Simulation summary

When a defect pair of F substituting for O and an O vacancy in hafnium silicate (HfSiO$_4$) [I4$_1$/amd, No. 141] (charge -2, spin 1/2, about Cs symmetry, nucleus: O with 1 Si at 1.64 Å and 2 Hf at 2.05 to 2.32 Å, 2.32 Å from the atom with the most spin, mean of 2 alike) is calculated with DD-PBE0 on HSE06 geometries, the ¹⁷O isotropic hyperfine coupling constant is -2.63 MHz, the anisotropic ¹⁷O hyperfine coupling constant b (A∥ = a + 2b) is -2.75 MHz, the oxygen-17 quadrupole coupling constant (QCC) is -3.44 MHz and the net spin within the atom's Voronoi cell is 0.024 electrons.
When an ordered alloy with Cd on 1 of 16 W sites in W [Im-3m] (neutral W15Cd cell of symmetry Pm-3m, in tension along [100], other stresses relaxed) is calculated with r2SCAN meta-GGA, the dilatation at 15% applied strain in tension is 4.0 %, the dilatation at 17.5% applied strain in tension is 4.3 %, the dilatation at 18.8% applied strain in tension is 4.3 % and the dilatation at 20% applied strain in tension is 3.9 %.
We ran r2SCAN meta-GGA on an In atom (bonded to 6 O; 3.63 Å from the defect) at an O vacancy holding two H (charge 0; as two H on metals; the missing O was bonded to 1 In and 2 Zn; nearest metals Zn at 1.9 Å, In at 2.1 Å, Zn at 2.1 Å, Zn at 2.8 Å and Zn at 3.0 Å) in amorphous mixed oxide of indium, gallium and zinc in the atomic proportions 5:1:6 (remark: not checked against measurements; a learned potential made the glass; includes a lasting rearrangement of the glass; with the core hole its sign may differ) and found that its initial-state contribution to the In 1s binding energy shift from the average over In atoms in the defect-free film is 0.01 eV and its In 1s binding energy shift without final-state effects, relative to the same atom in the absence of the defect is 0.13 eV.
We ran PW6B95-D3(BJ)//ωB97X-D3(BJ) (ωB97X-V for some structures) on the gas-phase addition MoOCl4 + SiH3N(CH3)2 → Mo(N(CH3)2)(SiH3O)Cl4 (remark: not checked against measurements) and found that its ΔH$_{rxn}$ at 298 K is -51.3 kJ mol⁻¹.
When layered hexagonal (held flat) AlN with Mg on 16.7% of the cation sites and Zr on 16.7% of the cation sites (clamped to the wurtzite phase's (0001) plane at -3% biaxial strain, one quasi-random Al32Mg8Zr8N48 cell) is calculated with r²SCAN+rVV10, the average QTAIM atomic charge of Al is 2.51 e, the average QTAIM atomic charge of Mg is 1.69 e, the average QTAIM atomic charge of Zr is 2.28 e and the average QTAIM atomic charge of N is -2.34 e.
We ran ωB97M-V/C-PCM//B3LYP-D4 on the aqueous cleavage of the Si-H bond of SiH(SiH3)2-H (a cluster model of silicon) by F⁻ (no further explicit waters, etchant at 1 mol/L, associative path) (remark: this method missed its lab check; rough, as its top isn't a saddle; with so few waters the barrier may be far off) and found that its maximum Gibbs energy rise from the reactants or any minimum to a later transition state at 25 °C is 89.0 kJ mol⁻¹ and its base-10 logarithm of the per-bond Eyring rate in s⁻¹ at 25 °C and an etchant concentration of 1 mol L⁻¹ is -2.8.
When As substituting for Se in zinc-blende ZnSe [F$\bar{4}$3m, No. 216] (M$_{tot}$ = 1 μ_B at q = 0, M$_{tot}$ = 0 μ_B at q = -1) is calculated with HISS (remark: this method missed its lab check), the (0/−1) level relative to the valence band maximum is 0.76 eV and the (0/−1) level's depth below the conduction band minimum is 2.10 eV. Experimentally, ZnSe (F-43m) has a defect level above the valence band of 0.7 eV (for As, acceptor, on Se site) and a defect level above the valence band of 0.11 eV (for As, acceptor, approximate value).
We ran r²SCAN+rVV10 on rev-vdW-DF2 geometries on an ordered monolayer of the phosphonic acid C11H23O3P (R-PO(OH)2 → RPO3H* + H*, R = undec-10-enyl, H* on a surface anion) on unpassivated (110) face of rutile-structured TiO$_2$ (molecules packed at 5.23 per nm², 2 to a cell) (remark: this kind of calculation missed its lab check; sensitive to the slab's thickness; such changes were mostly too negative; not every molecule is bonded to the surface; protons moved, so the layer isn't quite the equation's product) and found that its ΔΦ (vacuum level shift, no band bending) is -1.14 eV.
When the etch step CF3I(g) → CF3 (near the surface, with no covalent bond to it) + I (on 2 Ni) (CF3I breaking its C-I bond) on bare NiO(100) (1.38 nm² cell) is calculated with HSE06-D3(BJ)//r²SCAN+rVV10 (remark: not checked against measurements; a structure isn't fully relaxed; no Hubbard U), the activation energy from the adsorbed state is 1.79 eV, the relative energy of the transition state, with the separated reactants as zero is 1.19 eV and the overall energy barrier (largest energy rise from any state to any later state) is 1.79 eV.
When the reaction MoH2Cp2* + H* → MoHCp2* + H2* on Mo(321) precovered with 10.8 H per nm² (cell cross-section 1.67 nm^2) is calculated with harmonic transition-state theory on r²SCAN+rVV10//rev-vdW-DF2 (remark: the same calculation in rev-vdW-DF2 missed its lab check on clean surfaces' barriers; an adsorbate's ring lies on the surface, and has nearly left its metal; the barrier may be too high, as the path starts above the reactants' lowest state; may be too fast, as any rise to the separated fragments isn't counted), the log10 k$_{fwd}$ (s⁻¹ per site, unit coverages) at 200 °C is -12.5, the log10 k$_{fwd}$ (s⁻¹ per site, unit coverages) at 300 °C is -8.0 and the log10 k$_{fwd}$ (s⁻¹ per site, unit coverages) at 400 °C is -4.8.
When the aqueous cleavage of the Si-C bond of Si(CH3)(OH)2-CH3 (a cluster model of a low-k organosilicate) by acid hydrolysis with H3O⁺ (3 further explicit waters, etchant at 1 mol/L, dissociative path) is calculated with r²SCAN-D4/SMD//B3LYP-D4 (remark: this method missed its lab check; probably too high, as the hydronium must stay beside the bond), the G$_{rel}$ of the reactant complex (RC) at 25 °C, with the infinitely separated reactants set to zero is 22.2 kJ mol⁻¹, the Gibbs energy of the first transition state relative to the separated reactants (Si-C breaks and H transfer, 25 °C) is 144.8 kJ/mol, the ΔG(intermediate) vs. separated reactants (bond broken, site left vacant, 25 °C) is 97.7 kJ mol⁻¹ and the free energy of the product complex with respect to the isolated reactants at 25 °C is -59.8 kJ mol⁻¹.
When the reaction [NbO(OH)3(H2O)2] + C2H4O2 ⇌ [NbO(C2H3O2)(OH)2(H2O)2] + H2O in aqueous solution (ligand, in any protonation state: acetate) is calculated with ωB97M-V/C-PCM//B3LYP-D4 with no outer waters (remark: not checked against measurements, and ωB97M-V/SMD's mean absolute error on binding constants is 9.3 log units), the decimal logarithm of the equilibrium constant K at 25 °C is 1.6.
We ran binary-encounter-Bethe (BEB) theory on G0W0 levels//ωB97X-D3(BJ) on gaseous Cu(acac)(CNMe) (name: (acetylacetonato)(methyl isocyanide)copper) (remark: not checked against measurements) and found that its electron-impact total ionization cross section (TICS) at 50 eV is 25.0 Å², its electron-impact total ionization cross section (TICS) at 70 eV is 27.1 Å², its electron-impact total ionization cross section (TICS) at 100 eV is 27.2 Å², its electron-impact total ionization cross section (TICS) at 200 eV is 22.9 Å², its electron-impact total ionization cross section (TICS) at 500 eV is 14.4 Å² and its electron-impact total ionization cross section (TICS) at 1000 eV is 9.03 Å².
We ran PBEsol on HSE06 geometries on S on O's site next to S on O's site in alpha-quartz SiO2 [P3221] (charge +1, spin 1/2, about C2 symmetry, nucleus: O with 2 Si at 1.61 to 1.62 Å, 3.38 Å from the atom with the most spin, mean of 2 alike) and found that its ¹⁷O isotropic hyperfine coupling constant is -2.96 MHz, its anisotropic ¹⁷O hyperfine coupling constant b (A∥ = a + 2b) is -0.93 MHz, its oxygen-17 quadrupole coupling constant (QCC) is -5.09 MHz and its net spin within the atom's Voronoi cell is 0.008 electrons.
We ran rev-vdW-DF2 on r²SCAN+rVV10 geometries on the reaction Si-O + H2S → Si-SH + H-O of one molecule with one Si-O bond in OSG network (SiCOH) of composition Si$_{32}$C$_{16}$O$_{48}$H$_{32}$ whose bridging units are 25% CH$_2$ (scission of a representative 1.63 Å bond, with 4 O around the attacked silicon and 2 Si subtending 144° at the leaving oxygen) (remark: barely checked against measurements; the glass is a bond-switching model; probably about 0.2 eV too low, to judge by coupled cluster on molecules) and found that its E(TS) − E(free molecule) − E(empty glass) is 2.03 eV and its ΔE‡ relative to the molecule's lowest minimum beside the bond is 2.52 eV.
When platinum interstitial at the Lomer edge dislocation in silicon (Si) [Fd$\bar{3}$m, No. 227] (Burgers vector 1/2⟨110⟩, line along ⟨110⟩, glide plane (001), core structure: 5/7 ring, one defect per 15.4 Å of line) is calculated with HSE06 on r²SCAN geometries (remark: the same calculation in r2SCAN missed its lab check; the crystal between the cell's cores is strongly sheared), the segregation energy to the dislocation for charge state 0, sign chosen so that positive means attraction is 1.47 eV.
When a defect pair of Li substituting for Ga and Si substituting for Ga in wurtzite gallium nitride [P6$_3$mc, No. 186] (charge 0, spin 1/2, about Cs symmetry, nucleus: Ga with 4 N at 1.93 to 1.96 Å, 1.94 Å from the atom with the most spin, mean of 2 alike) is calculated with r²SCAN on HSE06 geometries (remark: the isotropic part lacks core polarization; in a test radical the isotropic part was over 25% off the all-electron value), the isotropic hyperfine parameter a(⁶⁹Ga) is -93.3 MHz and the ⁶⁹Ga anisotropic hyperfine parameter b (A∥ = a + 2b) is 1.05 MHz.
When a defect pair of Al substituting for Si and an O-on-N antisite in sinoite (disilicon dinitride oxide) (charge +1, spin 1/2, about C1 symmetry, nucleus: Al with 2 O at 1.67 to 1.85 Å and 2 N at 1.78 to 1.90 Å, part of the defect, 1.9 Å from the atom with the most spin) is calculated with PBEsol on HSE06 geometries (remark: the isotropic part lacks core polarization), the isotropic component of the aluminum-27 hyperfine interaction is -15.9 MHz and the ²⁷Al anisotropic hyperfine constant b (A∥ = a + 2b) is 0.40 MHz.
When random substitution of cobalt by chlorine in cobalt disilicide (CoSi$_2$) [Fm$\bar{3}$m, No. 225] (5.8 defects per 100 lattice sites, i.e. 17% of the Co sublattice) is calculated with DFT (PBEsol) (remark: many defects may have changed form on relaxing; not fully relaxed), the density is 4.60 g/cm3 and the volume change relative to the perfect crystal with the same number of lattice sites (uncertainty at least 0.5 percentage points) is 6.8 %.
We ran DFT (PBEsol) on GB diffusion of Ar in the Σ5 (210)[001] symmetric tilt GB of fcc Rh (remark: the same calculation in r2SCAN missed its lab check; may depend on the cell's width) and found that its energy barrier for Ar interstitial or interstitialcy migration along [1$\bar{2}$0] is 1.49 eV.
We ran HSE06 hybrid DFT on C on O's site next to Y on Zr's site in monoclinic ZrO2 [P21/c] (in its lowest form at each charge) (remark: the supercell may bias an open shell's anisotropy; not checked against measurements) and found that its strain derivative of the formation energy in charge state 0 under tensile biaxial strain in the (001) plane is -235 meV/% and its strain coefficient of the formation energy for uniaxial stress along [100], tension positive, charge state q = 0 is -107 meV/%.
We ran r²SCAN+rVV10//rev-vdW-DF2 on the reaction Cu(hfac)2(g) + SiH(CH3)3(g) → Cu(s) + Si(CH3)3(OC(CF3)(CHC(CF3)(O)))(g) + Hhfac(g) (Hhfac: hexafluoroacetylacetone (enol), hfac: hexafluoroacetylacetonate) (remark: this method missed its lab check, putting depositions too far uphill) and found that its E$_{elec}$(products) − E$_{elec}$(reactants) is -1.37 eV, its reaction Gibbs energy at 200 °C with all gaseous species at partial pressures of 1 bar is -1.47 eV, its reaction Gibbs energy at 300 °C with all gaseous species at partial pressures of 1 bar is -1.50 eV and its reaction Gibbs energy at 400 °C with all gaseous species at partial pressures of 1 bar is -1.54 eV.
When Ti(CH$_3$)Cl$_2$* → Ti(CH$_3$)Cl* + Cl* on N/Ti-terminated TiN(100) is calculated with r²SCAN+rVV10//rev-vdW-DF2 (remark: this method puts whole depositions too far uphill), the reaction energy E$_{rxn}$, non-interacting separate adsorbates is 0.57 eV.
When an O atom (of a hydroxyl; neighbours Zn at 2.04 Å (which has 4 O), Zn at 2.06 Å (4 O), In at 2.47 Å (6 O); H at 0.989 Å; 0.99 Å from the defect) at interstitial H (charge +1; as a hydroxyl; nearest metals Zn at 2.4 Å, Zn at 2.4 Å, Zn at 2.5 Å, In at 2.7 Å and Zn at 2.7 Å) in a-InZnO (In:Zn = 1:5) (1 eV smearing, energy calibration from the experimental ZnO peak position) is calculated with LAK with a full core hole on r²SCAN geometries (remark: not checked against measurements; a learned potential made the glass), the O K-edge absorption cross section at the 1st of 3 peaks is 0.97 Mb, the absolute height of the 2nd of 3 peaks in the oxygen K-edge absorption spectrum is 1.40 Mb and the σ$_{peak}$ (O K-edge XAS, peak 3 of 3) is 0.39 Mb.
We ran HISS on Mn substituting for Al in rhombohedral perovskite LAO (M$_{tot}$ = 4 μ_B at q = 0, M$_{tot}$ = 5 μ_B at q = -1) and found that its generalized coordinate change ΔQ, charge states 0/-1 is 2.81 amu^½ Å and its largest atom displacement on changing charge state, 0/-1 is 0.17 Å.
When Mn_B at the B core of the 30° Shockley partial dislocation in boron phosphide (BP) [F$\bar{4}$3m, No. 216] (Burgers vector 1/6⟨112⟩, line along ⟨110⟩, glide plane (111), core structure: glide set, with its core atoms paired along the line, one defect per 12.8 Å of line) is calculated with HSE06 on r²SCAN geometries (remark: the same calculation in r2SCAN missed its lab check in Si), the defect–dislocation binding energy at E$_F$ = E$_V$ + 0.16 eV, positive for attraction is 2.38 eV and the defect–dislocation binding energy at E$_F$ = E$_V$ + 1.69 eV, positive for attraction is 1.09 eV.
When an O atom (bonded to 4 Ga; 3.47 Å from the defect) at an O vacancy (charge 0; the missing O was bonded to 3 Ga; nearest metals Ga at 1.4 Å, Ga at 1.8 Å, Ga at 2.2 Å, Ga at 2.8 Å and Ga at 3.0 Å) in amorphous Ga$_2$O$_3$ is calculated with r2SCAN meta-GGA (remark: not checked against measurements; a learned potential made the glass; with the core hole its sign may differ), the initial-state contribution to the O 1s binding energy shift from the average over O atoms in the defect-free film is -0.07 eV and the O 1s binding energy shift without final-state effects, relative to the same atom in the absence of the defect is 0.04 eV.
We ran ωB97X-D3(BJ) on the product complex of the gas-phase protolysis Rh(EtCp)(chd) + CH3OH → Rh(CH3O)(chd) + EtCpH (singlet; EtCpH: 1-ethylcyclopentadiene, chd: 1,3-cyclohexadiene) and found that its scissile Rh–C bond distance is 2.23 Å, its Mayer bond order of the Rh–C bond broken in the reaction is 0.98, its scissile H–O bond distance is 4.48 Å, its Mayer bond order of the H–O bond broken in the reaction is 0.00, its Rh–O distance (bond formed in the reaction) is 1.96 Å and its Mayer bond order of the new Rh–O bond made by the reaction is 0.62.
When a defect pair of C substituting for As and Si substituting for B in c-boron arsenide (charge 0, C3v symmetry, local vibrational mode: the highest of 9) is calculated with r2SCAN meta-GGA, the fraction of the mode's kinetic energy localized on the defect's C atom is 0.68, the fraction of the mode's kinetic energy localized on the defect's Si atom is 0.07, the squared amplitude of the normalized mass-weighted eigenvector on a B atom 1.72 Å from the defect C, largest of 3 such values is 0.07, the kinetic energy fraction of the mode localized on the 2nd largest contributor of the 3 B neighbors at 1.72 Å from the defect C is 0.07, the fraction of the mode's kinetic energy on a B atom 1.72 Å from the defect's C atom (3rd largest fraction among 3 such atoms) is 0.07 and the angle between ⟨111⟩ and the displacement of the defect C atom is 0 degrees.
When Si$_2$H$_6$ decomposition (Si$_2$H$_6$* → 2 SiH$_3$*) on Si-terminated (111) C54-TiSi$_2$ predosed with 1.7 C$_6$H$_6$ per nm² (cell cross-section 1.82 nm^2) is calculated with RPBE//rev-vdW-DF2 (remark: the saddle is mainly another motion than the bond's breaking; further bonds break past the saddle), the reverse barrier referenced to the products adsorbed separately is 0.56 eV and the apparent activation barrier, referenced to the gas-phase reactant is 0.54 eV.
When Na on Al's site in wurtzite AlN [P63mc] (charge +2, spin 1, about C3v symmetry, nucleus: Al with 4 N at 1.89 Å, 6.08 Å from the atom with the most spin) is calculated with PBEsol on HSE06 geometries (remark: the ground state is unsure; may be spin-contaminated), the ²⁷Al C$_Q$ is 0.84 MHz and the net spin within the atom's Voronoi cell is 0.002 electrons.
We ran HSE06 hybrid DFT on hydrogen interstitial in low-density a-InGaZnO$_4$ with a density of 5.24 g cm⁻³ (168-atom model no. 6, E$_F$ = E$_{CBM}$, chemical potential from ½H$_2$) (remark: a learned potential made the glass; not checked against measurements; includes a lasting rearrangement of the glass) and found that its defect formation energy at the lowest-energy site (q = -1, OH beside two trapped electrons) is -0.27 eV.